{"formula": "orthorhombic ordered Mg0.75Hg0.25Se0.5Te0.5", "sg": "Amm2", "xc": "MACE-MPA-0 (machine-learned potential)", "Hill-averaged shear modulus GH [GPa]": 14.81, "VRH-averaged elastic modulus E [GPa]": 39.39, "νH": 0.330, "polycrystalline longitudinal elastic wave velocity vl [km s⁻¹]": 3.587, "polycrystalline shear wave velocity [km s⁻¹]": 1.808, "ΘD (elastic) [K]": 191.2}
{"formula": "orthorhombic NbY3O7", "sg": "C2221", "xc": "MACE-MPA-0+D3(BJ) (machine-learned potential)", "Hill-averaged shear modulus GH [GPa]": 75.66, "VRH-averaged elastic modulus E [GPa]": 192.5, "Γ-point frequency of the computational cell's topmost phonon branch [cm^-1]": 816.2, "νH": 0.272, "polycrystalline longitudinal elastic wave velocity vl [km s⁻¹]": 6.770, "polycrystalline shear wave velocity [km s⁻¹]": 3.787, "measured": "NbY3O7 (Fm-3m): Young's modulus 236 GPa"}
{"formula": "Li4IrO5", "sg": "I4/m", "xc": "SevenNet-0 (machine-learned potential)", "remark": "doubtful: it relaxed to a cell whose proportions differ from the given one's by over 8%", "Hill-averaged shear modulus GH [GPa]": 23.60, "VRH-averaged elastic modulus E [GPa]": 61.54, "elastic tensor component C11 [GPa]": 58.59, "elastic tensor component C12 [GPa]": 35.02, "elastic tensor component C13 [GPa]": 79.69, "elastic tensor component C33 [GPa]": 173.4}
{"formula": "SrCaMg2Ag4", "sg": "Pmm2", "xc": "PET-OMat-S (machine-learned potential)", "Hill-averaged shear modulus GH [GPa]": 12.35, "VRH-averaged elastic modulus E [GPa]": 32.40, "Γ-point frequency of the computational cell's topmost phonon branch [cm^-1]": 240.3, "νH": 0.311, "polycrystalline longitudinal elastic wave velocity vl [km s⁻¹]": 2.986, "polycrystalline shear wave velocity [km s⁻¹]": 1.563}
{"formula": "monoclinic YLaNa2S4", "sg": "P2/m", "xc": "PBEsol", "Hill-averaged shear modulus GH [GPa]": 27.90, "VRH-averaged elastic modulus E [GPa]": 69.36, "νH": 0.243, "polycrystalline longitudinal elastic wave velocity vl [km s⁻¹]": 4.805, "polycrystalline shear wave velocity [km s⁻¹]": 2.799, "ΘD (elastic) [K]": 323.0}
{"formula": "SnPb7S2Se4Te2", "sg": "I4/mmm", "xc": "PET-MAD-S 1.6 (machine-learned potential)", "Hill-averaged shear modulus GH [GPa]": 20.26, "VRH-averaged elastic modulus E [GPa]": 52.86, "Γ-point frequency of the computational cell's topmost phonon branch [cm^-1]": 199.7, "νH": 0.305, "polycrystalline longitudinal elastic wave velocity vl [km s⁻¹]": 3.085, "polycrystalline shear wave velocity [km s⁻¹]": 1.635}
{"formula": "hexagonal Zn4Sc3Si2", "sg": "P-62m", "xc": "PET-OMat-S (machine-learned potential)", "Hill-averaged shear modulus GH [GPa]": 57.63, "VRH-averaged elastic modulus E [GPa]": 142.2, "elastic tensor component C11 [GPa]": 145.7, "elastic tensor component C12 [GPa]": 51.20, "elastic tensor component C13 [GPa]": 62.14, "elastic tensor component C33 [GPa]": 160.5}
{"formula": "rhombohedral Cu2AgSr", "sg": "R3m", "xc": "PET-MAD-S 1.6 (machine-learned potential)", "Hill-averaged shear modulus GH [GPa]": 24.15, "VRH-averaged elastic modulus E [GPa]": 62.80, "elastic tensor component C11 [GPa]": 106.2, "elastic tensor component C12 [GPa]": 41.29, "elastic tensor component C13 [GPa]": 25.06, "elastic tensor component C33 [GPa]": 83.37}
{"formula": "rhombohedral ordered Hf0.25Zr0.75SeH2", "sg": "R3m", "xc": "PBEsol", "Hill-averaged shear modulus GH [GPa]": 72.41, "VRH-averaged elastic modulus E [GPa]": 178.3, "elastic tensor component C11 [GPa]": 236.1, "elastic tensor component C12 [GPa]": 66.28, "elastic tensor component C13 [GPa]": 37.30, "elastic tensor component C33 [GPa]": 243.6}
{"formula": "hexagonal CuCo4", "sg": "P-6m2", "xc": "MACE-MPA-0 (machine-learned potential)", "Hill-averaged shear modulus GH [GPa]": 78.44, "VRH-averaged elastic modulus E [GPa]": 205.4, "elastic tensor component C11 [GPa]": 301.7, "elastic tensor component C12 [GPa]": 149.8, "elastic tensor component C13 [GPa]": 93.09, "elastic tensor component C33 [GPa]": 342.9}
{"formula": "orthorhombic ordered SrIn1.5Ga0.5S4", "sg": "P222", "xc": "PET-MAD-S 1.6 (machine-learned potential)", "Hill-averaged shear modulus GH [GPa]": 20.23, "VRH-averaged elastic modulus E [GPa]": 51.03, "Γ-point frequency of the computational cell's topmost phonon branch [cm^-1]": 363.0, "ΔH_mix relative to SrIn2S4 (I422) and SrGa2S4 (I422) [meV atom⁻¹]": 7.117, "νH": 0.261, "polycrystalline longitudinal elastic wave velocity vl [km s⁻¹]": 4.000}
{"formula": "LaLuO2Te", "sg": "I4mm", "xc": "HSE06", "Hill-averaged shear modulus GH [GPa]": 24.72, "VRH-averaged elastic modulus E [GPa]": 67.20, "elastic tensor component C11 [GPa]": 177.6, "elastic tensor component C12 [GPa]": 42.43, "elastic tensor component C13 [GPa]": 40.18, "elastic tensor component C33 [GPa]": 125.0}
{"formula": "orthorhombic Ni4Zr3Ge2Si2", "sg": "Immm", "xc": "PET-OMat-S (machine-learned potential)", "Hill-averaged shear modulus GH [GPa]": 91.08, "VRH-averaged elastic modulus E [GPa]": 228.3, "νH": 0.253, "polycrystalline longitudinal elastic wave velocity vl [km s⁻¹]": 6.161, "polycrystalline shear wave velocity [km s⁻¹]": 3.541, "ΘD (elastic) [K]": 477.4}
{"formula": "Na2LiRhH6", "sg": "Fm-3m", "xc": "MACE-MPA-0 (machine-learned potential)", "Hill-averaged shear modulus GH [GPa]": 29.15, "VRH-averaged elastic modulus E [GPa]": 71.64, "elastic tensor component C11 [GPa]": 73.95, "elastic tensor component C12 [GPa]": 29.03, "elastic tensor component C44 [GPa]": 34.71, "νH": 0.229}
{"formula": "V9MoW", "sg": "Cm", "xc": "PET-OMat-S (machine-learned potential)", "Hill-averaged shear modulus GH [GPa]": 25.58, "VRH-averaged elastic modulus E [GPa]": 73.35, "Γ-point frequency of the computational cell's topmost phonon branch [cm^-1]": 258.0, "ΔH_mix relative to V9Mo2 (C2/m) and V9W2 (C2/m) [meV atom⁻¹]": 0.266, "νH": 0.433, "polycrystalline longitudinal elastic wave velocity vl [km s⁻¹]": 5.209}
{"formula": "cubic ordered K0.75Na0.25H", "sg": "Pm-3m", "xc": "r²SCAN+D3(BJ)", "Hill-averaged shear modulus GH [GPa]": 13.25, "VRH-averaged elastic modulus E [GPa]": 31.64, "νH": 0.194, "polycrystalline longitudinal elastic wave velocity vl [km s⁻¹]": 4.820, "polycrystalline shear wave velocity [km s⁻¹]": 2.970, "ΘD (elastic) [K]": 359.8}
{"formula": "monoclinic Hf3Ca2O8", "sg": "C2/m", "xc": "MACE-MPA-0 (machine-learned potential)", "Hill-averaged shear modulus GH [GPa]": 50.22, "VRH-averaged elastic modulus E [GPa]": 132.0, "νH": 0.314, "polycrystalline longitudinal elastic wave velocity vl [km s⁻¹]": 5.298, "polycrystalline shear wave velocity [km s⁻¹]": 2.757, "ΘD (elastic) [K]": 377.8}
{"formula": "orthorhombic Hg2Cd4SeSTe4", "sg": "C222", "xc": "PET-OMat-S (machine-learned potential)", "Hill-averaged shear modulus GH [GPa]": 13.90, "VRH-averaged elastic modulus E [GPa]": 37.11, "Γ-point frequency of the computational cell's topmost phonon branch [cm^-1]": 220.4, "ΔH_mix relative to Cd2HgSTe2 (I-4m2) and Cd2HgSeTe2 (I-4m2) [meV atom⁻¹]": -0.226, "νH": 0.335, "polycrystalline longitudinal elastic wave velocity vl [km s⁻¹]": 3.040}
{"formula": "cubic ordered Fe2CoSi0.25Ge0.75", "sg": "P-43m", "xc": "MACE-MPA-0 (machine-learned potential)", "Hill-averaged shear modulus GH [GPa]": 84.06, "VRH-averaged elastic modulus E [GPa]": 222.6, "Γ-point frequency of the computational cell's topmost phonon branch [cm^-1]": 323.0, "ΔH_mix relative to Fe2CoGe (F-43m) and Fe2CoSi (F-43m) [meV atom⁻¹]": 2.612, "νH": 0.324, "polycrystalline longitudinal elastic wave velocity vl [km s⁻¹]": 6.249}
{"formula": "tetragonal MnTaTi", "sg": "I4mm", "xc": "PET-OMat-S (machine-learned potential)", "Hill-averaged shear modulus GH [GPa]": 70.32, "VRH-averaged elastic modulus E [GPa]": 186.4, "elastic tensor component C11 [GPa]": 330.1, "elastic tensor component C12 [GPa]": 103.8, "elastic tensor component C13 [GPa]": 113.1, "elastic tensor component C33 [GPa]": 282.3}
{"formula": "Al2Si2S3O3", "sg": "P1", "xc": "HSE06", "Hill-averaged shear modulus GH [GPa]": 60.09, "VRH-averaged elastic modulus E [GPa]": 151.5, "νH": 0.261, "polycrystalline longitudinal elastic wave velocity vl [km s⁻¹]": 7.945, "polycrystalline shear wave velocity [km s⁻¹]": 4.518, "ΘD (elastic) [K]": 615.4}
{"formula": "monoclinic Ti2Si3C5", "sg": "Cm", "xc": "PET-OMat-S (machine-learned potential)", "Hill-averaged shear modulus GH [GPa]": 78.40, "VRH-averaged elastic modulus E [GPa]": 205.6, "νH": 0.311, "polycrystalline longitudinal elastic wave velocity vl [km s⁻¹]": 9.130, "polycrystalline shear wave velocity [km s⁻¹]": 4.781, "ΘD (elastic) [K]": 702.9}
{"formula": "tetragonal InSc2N3", "sg": "I4/mmm", "xc": "PBEsol", "Hill-averaged shear modulus GH [GPa]": 132.1, "VRH-averaged elastic modulus E [GPa]": 324.6, "elastic tensor component C11 [GPa]": 399.5, "elastic tensor component C12 [GPa]": 84.67, "elastic tensor component C13 [GPa]": 122.8, "elastic tensor component C33 [GPa]": 336.5}
{"formula": "hexagonal InTi4C2P", "sg": "P-6m2", "xc": "PET-OMat-S (machine-learned potential)", "Hill-averaged shear modulus GH [GPa]": 94.53, "VRH-averaged elastic modulus E [GPa]": 231.4, "elastic tensor component C11 [GPa]": 258.8, "elastic tensor component C12 [GPa]": 74.01, "elastic tensor component C13 [GPa]": 81.67, "elastic tensor component C33 [GPa]": 264.2}
{"formula": "orthorhombic ordered Zn0.5Cd0.5S0.25Se0.25Te0.5", "sg": "Amm2", "xc": "SevenNet-l3i5 (machine-learned potential)", "Hill-averaged shear modulus GH [GPa]": 16.70, "VRH-averaged elastic modulus E [GPa]": 44.75, "Γ-point frequency of the computational cell's topmost phonon branch [cm^-1]": 240.2, "ΔH_mix relative to Cd4SSeTe2 (Amm2) and Zn4SSeTe2 (Amm2) [meV atom⁻¹]": 11.54, "νH": 0.339, "polycrystalline longitudinal elastic wave velocity vl [km s⁻¹]": 3.623}
{"formula": "BaSrMgS2I2", "sg": "I4mm", "xc": "HSE06", "Hill-averaged shear modulus GH [GPa]": 17.93, "VRH-averaged elastic modulus E [GPa]": 45.63, "ΔH_mix relative to Ba2MgS2I2 (I4/mmm) and Sr2MgS2I2 (I4/mmm) [meV atom⁻¹]": 0.765, "νH": 0.273, "polycrystalline longitudinal elastic wave velocity vl [km s⁻¹]": 3.625, "polycrystalline shear wave velocity [km s⁻¹]": 2.026}
{"formula": "tetragonal Hf4N5", "sg": "I4/m", "xc": "MACE-MPA-0 (machine-learned potential)", "Hill-averaged shear modulus GH [GPa]": 123.5, "VRH-averaged elastic modulus E [GPa]": 307.2, "elastic tensor component C11 [GPa]": 330.5, "elastic tensor component C12 [GPa]": 53.92, "elastic tensor component C13 [GPa]": 174.9, "elastic tensor component C33 [GPa]": 408.9}
{"formula": "orthorhombic Al2IrCoO8", "sg": "Immm", "xc": "PBEsol", "remark": "doubtful", "Hill-averaged shear modulus GH [GPa]": 115.4, "VRH-averaged elastic modulus E [GPa]": 296.5, "Γ-point frequency of the computational cell's topmost phonon branch [cm^-1]": 833.3, "ΔH_mix relative to IrAlO4 (Cmmm) and CoAlO4 (Cmmm) [meV atom⁻¹]": -42.35, "νH": 0.285, "polycrystalline longitudinal elastic wave velocity vl [km s⁻¹]": 7.716}
{"formula": "SrNiAl2", "sg": "R-3m", "xc": "MACE-MPA-0 (machine-learned potential)", "Hill-averaged shear modulus GH [GPa]": 33.29, "VRH-averaged elastic modulus E [GPa]": 84.39, "elastic tensor component C11 [GPa]": 140.8, "elastic tensor component C12 [GPa]": 39.09, "elastic tensor component C13 [GPa]": 25.54, "elastic tensor component C33 [GPa]": 95.40}
{"formula": "rhombohedral Cd2AlGa6Pd6", "sg": "R-3", "xc": "MACE-MPA-0 (machine-learned potential)", "Hill-averaged shear modulus GH [GPa]": 27.53, "VRH-averaged elastic modulus E [GPa]": 75.12, "Γ-point frequency of the computational cell's topmost phonon branch [cm^-1]": 278.5, "ΔH_mix relative to Pd2Ga2Al (P-3m1) and Pd2Ga2Cd (P-3m1) [meV atom⁻¹]": -3.364, "νH": 0.365, "polycrystalline longitudinal elastic wave velocity vl [km s⁻¹]": 3.973}
{"formula": "hexagonal GaInZnMg6", "sg": "P-62c", "xc": "SevenNet-0 (machine-learned potential)", "Hill-averaged shear modulus GH [GPa]": 9.09, "VRH-averaged elastic modulus E [GPa]": 25.34, "Γ-point frequency of the computational cell's topmost phonon branch [cm^-1]": 209.9, "ΔH_mix relative to Mg6ZnGa2 (P-62m) and Mg6ZnIn2 (P-62m) [meV atom⁻¹]": 4.609, "νH": 0.394, "polycrystalline longitudinal elastic wave velocity vl [km s⁻¹]": 3.875}
{"formula": "tetragonal MnAgCuSiS4", "sg": "I-4", "xc": "HSE06", "Hill-averaged shear modulus GH [GPa]": 23.86, "VRH-averaged elastic modulus E [GPa]": 64.08, "maximum spin magnetic moment on a single atom [μ_B]": 4.508, "ΔH_mix relative to Cu2MnSiS4 (I-42m) and Ag2MnSiS4 (I-42m) [meV atom⁻¹]": 6.858, "νH": 0.343, "polycrystalline longitudinal elastic wave velocity vl [km s⁻¹]": 5.043}